Simulation summary

PBEsol ΔSCF on r²SCAN+rVV10 geometries gives an O atom (bonded to Mo, and to Ru of the surface) of intact adsorbed MoOCl4 on Ru(0001) slab with an ordered (2×2) overlayer of O adatoms in threefold hcp positions (¼ monolayer) (0.99 nm⁻² coverage) (remark: its lab check passed, but had no case like this; at best metastable, as a reacted form is lower) a core-level O 1s binding energy (from the Fermi level, calibrated to one measured line) of 530.54 eV. HSE06 ΔSCF on r²SCAN+rVV10 geometries gives a surface O atom (bonded to 3 Cu, and to Hf of the adsorbate; 0.3 Å above the adsorbate-free surface's top heavy atom; one of 2 alike) beside the adsorbed product of the step HfCl4 → HfCl3* + Cl* on clean Cu2O(111) (0.81 nm⁻² coverage) (remark: its lab check passed, but had no case like this; another termination may be more stable; the surface is metastable, as it has a lower form; the product may have lower forms; less sure, as electrons probably drifted into a level that the hole pulls down) a core-level O 1s binding energy (from the vacuum level of the adsorbate-free surface, calibrated to one measured line) of 535.81 eV and a core-level O 1s binding-energy shift (relative to the substrate's own line) of 0.14 eV. PBEsol ΔSCF on r²SCAN+rVV10 geometries gives an O atom (bonded to H and C, and to Si of the surface) of intact adsorbed BuOH on SiO2 (amorphous, dried, strained and exposed Si, free OH: 1.4/nm²) (0.69 nm⁻² coverage) (remark: its lab check passed, but had no case like this; one small patch, and a learned potential made the glass; the surface is metastable, as it has a lower form) a core-level O 1s binding energy (from the vacuum level of the adsorbate-free surface, calibrated to one measured line) of 541.00 eV and a core-level O 1s binding-energy shift (relative to the substrate's own line) of 2.82 eV. HSE06 ΔSCF on r²SCAN+rVV10 geometries predicts that a surface O atom (bonded to H and 2 Al, and to Hf of the adsorbate; donating 2 H bonds to O; 0.2 Å above the adsorbate-free surface's top heavy atom) beside intact adsorbed Hf(OiPr)4 on hydroxylated α-Al2O3(0001), with 15.3 bridging OH per nm² (coverage 0.73 per nm²) (remark: its lab check passed, but had no case like this) has a core-level O 1s binding energy (from the vacuum level of the adsorbate-free surface, calibrated to one measured line) of 535.96 eV and a core-level O 1s binding-energy shift (relative to the substrate's own line) of 1.81 eV. LAK ΔSCF on r²SCAN geometries predicts that an O atom (bonded to 3 Mo at 2.00 to 2.10 Å; 1.2 Å outside the electrode's outer plane) in a stack of amorphous SiO2 layer between (110)-oriented molybdenum electrodes with an additional 1.8 oxygen atoms per square nanometre (remark: atoms' shifts narrowly missed their lab check; one small model of the interface; the stack has a lower, rebuilt form; the oxide's binding energies are probably too high) has a core-level O 1s binding energy (from the Fermi level, calibrated to one measured line) of 530.04 eV. r²SCAN ΔSCF on r²SCAN+rVV10 geometries predicts that an O atom (in C8H10O2Ru; bonded to C, and to 2 Mo of the surface) of reacted tricarbonyl(2,3-dimethylbutadiene)ruthenium (split into C8H10O2Ru (on Mo and O) and CO (on Mo)) on Mo(110)-(2×1)-O (θ = 1/2, 3-fold hollow sites) (0.89 nm⁻² coverage) (remark: its lab check passed, but had no case like this; other products may be lower) has a core-level O 1s binding energy (from the Fermi level, calibrated to one measured line) of 531.66 eV. PBEsol ΔSCF on r²SCAN+rVV10 geometries predicts that an O atom (bonded to H and C, and to Cu of the surface) of intact adsorbed iPrOH on pristine Cu(111) (1.14 nm⁻² coverage) has a core-level O 1s binding energy (from the Fermi level, calibrated to one measured line) of 532.67 eV. r²SCAN ΔSCF on HSE06 geometries gives the mean line of the regular O atoms inside the amorphous SiO2 in a stack of amorphous Hf0.5Zr0.5O2 film on amorphous SiO2 (remark: one small model of the interface; includes this model's interface dipole) a core-level O 1s binding energy (from the valence band maximum of amorphous Hf0.5Zr0.5O2, calibrated to one measured line) of 530.05 eV. HSE06 ΔSCF on r²SCAN+rVV10 geometries predicts that a surface O atom (bonded to 2 Hf, and to C of the adsorbate; 0.5 Å below the adsorbate-free surface's top heavy atom) beside intact adsorbed hexafluoroacetylacetone (enol) on surface-hydroxylated m-HfO2(-111) (2.3 OH_t and 2.3 OH_br per nm²) (0.76 nm⁻² coverage) (remark: its lab check passed, but had no case like this; at best metastable, as a reacted form is lower; a bond of the surface opens) has a core-level O 1s binding energy (from the vacuum level of the adsorbate-free surface, calibrated to one measured line) of 537.07 eV and a core-level O 1s binding-energy shift (relative to the substrate's own line) of 1.87 eV. HSE06 ΔSCF on r²SCAN+rVV10 geometries gives an O atom (bonded to C, and to Zr of the surface; O-C 1.27 Å, O-surface Zr 2.20 Å) of intact adsorbed Mo(CO)6 on bare monoclinic ZrO2(-111) (coverage 0.75 per nm²) (remark: its lab check passed, but had no case like this) a core-level O 1s binding energy (from the vacuum level of the adsorbate-free surface, calibrated to one measured line) of 536.19 eV and a core-level O 1s binding-energy shift (relative to the substrate's own line) of 1.01 eV. r²SCAN ΔSCF on r²SCAN+rVV10 geometries predicts that an O atom (in CO; bonded to C, and to W of the surface) of reacted tricarbonyl(1,3-cyclohexadiene)ruthenium (split into C8H8O2Ru (on W) and CO (on W)) on pristine W(110) (0.88 nm⁻² coverage) (remark: its lab check passed, but had no case like this; other products may be lower) has a core-level O 1s binding energy (from the Fermi level, calibrated to one measured line) of 531.01 eV. PBEsol ΔSCF on r²SCAN+rVV10 geometries gives an O atom (bonded to 2 Si of the surface) of reacted MoO2Cl2 (split into Cl2HMoO (with H from the slab, on Ge) and O (on Si)) on H-terminated Si0.5Ge0.5(100)-(2×1) (one H per dimer atom) (0.82 nm⁻² coverage) (remark: its lab check passed, but had no case like this; one random arrangement of the alloy; other products may be lower) a core-level O 1s binding energy (from the vacuum level of the adsorbate-free surface, calibrated to one measured line) of 535.78 eV. LAK ΔSCF on r²SCAN geometries predicts that an O atom (bonded to 1 Si at 1.65 Å and 2 Hf at 2.04 to 2.15 Å; bonded to the added Si; 4.6 Å into the amorphous HfO2 from the electrode's outer plane) at Si on Hf's site (3.2 Å into the amorphous HfO2 from the electrode's outer plane) in a stack of amorphous HfO2 sandwiched between Ti3AlC(001) electrodes (remark: atoms' shifts narrowly missed their lab check; one small model of the interface; the stack's own moments are left out; the oxide's binding energies are probably too high) has a core-level O 1s binding energy (from the Fermi level, calibrated to one measured line) of 532.63 eV. PBEsol ΔSCF on r²SCAN geometries predicts that an O atom (bonded to 2 Hf at 1.95 to 1.97 Å with an angle of 108°; 2.7 Å from the defect's centre; 4.3 Å into the monoclinic HfO2(010) from the electrode's outer plane) at interstitial O (2.1 Å into the monoclinic HfO2(010) from the electrode's outer plane) in a stack of metal-insulator-metal stack of monoclinic (010) HfO2 with (001) TiN electrodes (remark: atoms' shifts narrowly missed their lab check; one small model of the interface; the stack has a lower, rebuilt form; includes a wider rearrangement of the stack; atoms move off their sites; the oxide's binding energies are probably too high) has a core-level O 1s binding energy (from the Fermi level, calibrated to one measured line) of 530.18 eV. PBEsol ΔSCF on r²SCAN+rVV10 geometries gives a surface O atom (bonded to 2 Zn, and to Si of the adsorbate; accepting an H bond from O; 0.8 Å below the adsorbate-free surface's top heavy atom) beside intact adsorbed SiF4 on amorphous InGaZnO4 with 6.9 OH per nm² (coverage 0.86 per nm²) (remark: its lab check passed, but had no case like this; one small patch, and a learned potential made the glass; the surface is metastable, as it has a lower form; a bond of the surface opens) a core-level O 1s binding energy (from the vacuum level of the adsorbate-free surface, calibrated to one measured line) of 536.31 eV and a core-level O 1s binding-energy shift (relative to the substrate's own line) of 1.67 eV. r²SCAN ΔSCF on r²SCAN+rVV10 geometries gives a surface O atom (bonded to 3 Zn, and to Ga of the adsorbate; level with the adsorbate-free surface's top heavy atom) beside the adsorbed product of the step O-H* + GaMe3 → O-GaMe2* + CH4 on hydroxylated wurtzite ZnO(0001) (5.6 bridging OH/nm²) (0.92 nm⁻² coverage) (remark: its lab check passed, but had no case like this; the slab has an unscreened polarization field; the slab's own field lowers the top's lines by roughly 0.2 eV against the substrate's; the product may have lower forms) a core-level O 1s binding energy (from the vacuum level of the adsorbate-free surface, calibrated to one measured line) of 532.56 eV, a core-level O 1s binding-energy shift (relative to the substrate's own line) of -0.72 eV and an initial-state part of the O 1s shift (relative to the substrate's own line) of -0.75 eV. PBEsol ΔSCF on r²SCAN+rVV10 geometries gives an O atom (bonded to N, and to Al of the surface) of intact adsorbed N2O on clean NiAl(110) (1.08 nm⁻² coverage) (remark: its lab check passed, but had no case like this; at best metastable, as a reacted form is lower) a core-level O 1s binding energy (from the Fermi level, calibrated to one measured line) of 530.74 eV. LAK ΔSCF on r²SCAN geometries gives an O atom (bonded to 1 Si at 1.62 Å and 2 Pt at 2.15 to 2.23 Å; 1.7 Å into the amorphous SiO2 from the electrode's outer plane) in a stack of Pt(111)/a-SiO2/Pt(111) (remark: atoms' shifts narrowly missed their lab check; one small model of the interface; the stack has a lower, rebuilt form; the oxide's binding energies are probably too high) a core-level O 1s binding energy (from the Fermi level, calibrated to one measured line) of 529.82 eV. PBEsol ΔSCF on r²SCAN+rVV10 geometries gives an O atom (in C6H15O3Si; bonded to C and Si; one of 3 alike) of the adsorbed product of the step Si-H* + Si(OEt)4 → Si-Si(OEt)3* + EtOH on (2×1)-reconstructed Si(100) surface with each dimer atom capped by one H (0.85 nm⁻² coverage) (remark: its lab check passed, but had no case like this; the product may have lower forms) a core-level O 1s binding energy (from the vacuum level of the adsorbate-free surface, calibrated to one measured line) of 536.63 eV. PBEsol ΔSCF on r²SCAN+rVV10 geometries gives an O atom (bonded to H and C, and to Si of the surface; donating an H bond to O) of intact adsorbed acetylacetone (enol) on pristine (010) facet of Pnma NiSi (smallest lattice constant b) (0.89 nm⁻² coverage) (remark: its lab check passed, but had no case like this; the thin slab distorts; the surface is metastable, as it has a lower form) a core-level O 1s binding energy (from the Fermi level, calibrated to one measured line) of 533.39 eV. LAK ΔSCF on r²SCAN geometries gives an O atom (bonded to 1 W at 1.97 Å and 2 Hf at 2.02 to 2.07 Å; 2.0 Å into the monoclinic HfO2(010) from the electrode's outer plane) in a stack of monoclinic HfO2(010) between W(110) electrodes (remark: atoms' shifts narrowly missed their lab check; one small model of the interface; the oxide's binding energies are probably too high) a core-level O 1s binding energy (from the Fermi level, calibrated to one measured line) of 530.36 eV. PBEsol ΔSCF on r²SCAN+rVV10 geometries predicts that an O atom (bonded to C, and to Si and Ti of the surface) of intact adsorbed CF3COOH on clean C54-TiSi2(001) (0.64 nm⁻² coverage) (remark: its lab check passed, but had no case like this; the thin slab distorts; the surface is metastable, as it has a lower form) has a core-level O 1s binding energy (from the Fermi level, calibrated to one measured line) of 532.41 eV. PBEsol ΔSCF on r²SCAN+rVV10 geometries predicts that an O atom (bonded to B and C; one of 3 alike) of gaseous triethoxyborane (B(OEt)3) (isolated molecule) has a core-level O 1s binding energy (from the vacuum level, calibrated to one measured line) of 538.04 eV and a core-level O 1s binding-energy shift (relative to O bonded to 2 H in gaseous H2O) of -1.86 eV. RPBE ΔSCF on r²SCAN+rVV10 geometries predicts that an O atom (bonded to H and O; donating an H bond to N) of intact adsorbed H2O2 on clean TiN(100) (0.86 nm⁻² coverage) (remark: its lab check passed, but had no case like this; at best metastable, as a reacted form is lower) has a core-level O 1s binding energy (from the Fermi level, calibrated to one measured line) of 532.13 eV. HSE06 ΔSCF on r²SCAN+rVV10 geometries gives a surface O atom (bonded to H and Ga, and to Ga of the adsorbate; donating an H bond to O; 0.4 Å below the adsorbate-free surface's top heavy atom; one of 2 alike) beside the adsorbed product of the step (O)2GaEt* + H2O → (O)2Ga(OH)* + C2H6 (earlier: GaEt3 binds at O-H and loses Et as C2H6, then the grafted group loses Et as C2H6 to another O-H) on β-phase Ga2O3 (010) facet with a hydroxyl layer of 5.8 terminally bound and 5.8 bridge-bonded OH per nm² (0.73 nm⁻² coverage) (remark: its lab check passed, but had no case like this; the product may have lower forms) a core-level O 1s binding energy (from the vacuum level of the adsorbate-free surface, calibrated to one measured line) of 536.91 eV and a core-level O 1s binding-energy shift (relative to the substrate's own line) of 1.15 eV. PBEsol ΔSCF on r²SCAN geometries gives an O atom (bonded to 1 Al at 1.83 Å and 4 Mo at 2.21 to 2.54 Å; 1.2 Å outside the electrode's outer plane) in a stack of amorphous Al2O3 layer between (110)-oriented molybdenum electrodes with an additional 6.2 oxygen atoms per square nanometre (remark: atoms' shifts narrowly missed their lab check; one small model of the interface; the stack has a lower, rebuilt form; the oxide's binding energies are probably too high) a core-level O 1s binding energy (from the Fermi level, calibrated to one measured line) of 531.12 eV. PBEsol ΔSCF on r²SCAN+rVV10 geometries predicts that a surface O atom (bonded to H and Ti, and to Ti of the adsorbate; 0.4 Å above the adsorbate-free surface's top heavy atom) beside the adsorbed product of the step O-H* + TiCl4 → O-TiCl3* + HCl on OH-terminated anatase TiO2(001) (4.7 terminal OH nm⁻²) (0.78 nm⁻² coverage) (remark: its lab check passed, but had no case like this; the real surface's full reconstruction is left out; the product may have lower forms) has a core-level O 1s binding energy (from the vacuum level of the adsorbate-free surface, calibrated to one measured line) of 537.55 eV and a core-level O 1s binding-energy shift (relative to the substrate's own line) of 1.87 eV. PBEsol ΔSCF on r²SCAN+rVV10 geometries predicts that a surface O atom (bonded to 2 Ta, and to Hf of the adsorbate; 1.9 Å below the adsorbate-free surface's top heavy atom) beside the adsorbed product of the step O-HfCl3* + H2O → O-HfCl2(OH)* + HCl (earlier: HfCl4 binds at O-H and loses Cl as HCl) on amorphous Ta2O5 surface with OH at an areal density of 4.7 nm⁻² (0.79 nm⁻² coverage) (remark: its lab check passed, but had no case like this; one small patch, and a learned potential made the glass; the surface is metastable, as it has a lower form; the product may have lower forms) has a core-level O 1s binding energy (from the vacuum level of the adsorbate-free surface, calibrated to one measured line) of 535.38 eV and a core-level O 1s binding-energy shift (relative to the substrate's own line) of 0.04 eV. HSE06 ΔSCF on r²SCAN+rVV10 geometries predicts that an O atom (in CH3O3S; bonded to S; accepting an H bond from O; one of 2 alike) of the adsorbed product of the step OH* + MeSO3H → O3SMe* + H2O on MgO(111) after surface hydroxylation, with 13.1 OH/nm² in bridging positions (1.09 nm⁻² coverage) (remark: its lab check passed, but had no case like this; the product may have lower forms) has a core-level O 1s binding energy (from the vacuum level of the adsorbate-free surface, calibrated to one measured line) of 535.12 eV and a core-level O 1s binding-energy shift (relative to the substrate's own line) of 3.03 eV.